DFT results

Calculations on Fe2InSe2 (No. 139) with PBEsol+DMFT yield a largest lasting moment of a d shell in the paramagnet of 2.341 μB and a largest instantaneous moment of a d shell of 2.641 μB.
Calculations on LuVAsO (Pmma) with PBEsol+DMFT yield a largest lasting moment of a d shell in the paramagnet of 2.853 μB and a largest instantaneous moment of a d shell of 3.031 μB.
Calculations on Nb5Ni (No. 65) with PBEsol+DMFT yield a largest lasting moment of a d shell in the paramagnet of 0.137 μB, a largest instantaneous moment of a d shell of 1.751 μB and a mass enhancement of the quasiparticles of 1.172.
Calculations on Sr2Ag2CoO2Se2 (No. 139) with PBEsol+DMFT yield a largest lasting moment of a d shell in the paramagnet of 2.698 μB and a largest instantaneous moment of a d shell of 2.750 μB.
Calculations on B20 RhSn with PBEsol+DMFT yield a largest lasting moment of a d shell in the paramagnet of 0.033 μB, a largest instantaneous moment of a d shell of 1.143 μB and a mass enhancement of the quasiparticles of 1.099.
Calculations on Ti3VO8 (Immm) (-0.75% biaxial strain in the (100) plane) with PBEsol+DMFT yield a largest lasting moment of a d shell in the paramagnet of 0.976 μB and a largest instantaneous moment of a d shell of 1.544 μB.
With PBEsol+DMFT, we obtain for Hf3Ti3CoSeS (No. 174) a largest lasting moment of a d shell in the paramagnet of 0.131 μB, a largest instantaneous moment of a d shell of 1.615 μB and a mass enhancement of the quasiparticles of 1.144.
Calculations on MoPt2 (No. 71) with PBEsol+DMFT yield a largest lasting moment of a d shell in the paramagnet of 0.123 μB, a largest instantaneous moment of a d shell of 1.786 μB and a mass enhancement of the quasiparticles of 1.079.